DFT results

r2SCAN+D3(BJ) run on Hf5S4Se6 (space group P-1), chlorine incorporated on the sulfur sublattice (ClS) (site 2 of 2), substituted fraction x = 1/8 finished: unit-cell edge length a = 3.684 Å, cell parameter along the b axis = 7.157 Å, c-axis length = 14.11 Å, average bond length at the dopant site (3 nearest neighbors) = 2.676 Å, ΔV/V (per-atom volumes) = -0.193 %
PET-OMat-S (machine-learned potential) run on Sb4Te3 (space group R-3m), palladium incorporated on the antimony sublattice (PdSb) (6-fold site), substituted fraction x = 1/16 finished: ΔE_sub = -0.29 eV
MS-PBEl run on SrRhSn (space group P4/nmm), (100) slab, d_slab = 6.7 Å finished: density of states N(E) averaged over approximately EF ± 0.2 eV = 0.562 states/eV per atom
GGA-PBEsol run on PtSeTe (space group C2/m), (010) slab, d_slab = 6.0 Å finished: work function Φ = 5.19 eV
PET-MAD-S 1.6 (machine-learned potential) run on SnSi8C (space group P1), neutral tin interstitial (Sn_i), supercell size: 30 atoms, reference: pure elements finished: formation enthalpy = 2.56 eV
GFN1-xTB (tight binding) run on W3SnS4Se4 (space group Pm), phosphorus incorporated on the sulfur sublattice (PS) (site 1 of 4), substituted fraction x = 1/8 finished: density of states N(E) averaged over approximately EF ± 0.4 eV = 0.390 states/eV per atom
r²SCAN run on NiPt (space group P3m1), (11-20) slab, d_slab = 5.3 Å finished: E_surf = 2.14 J/m^2
r2SCAN+SOC run on Y3AlN (space group Cmcm), (110) slab, d_slab = 10.2 Å finished: work function Φ = 2.76 eV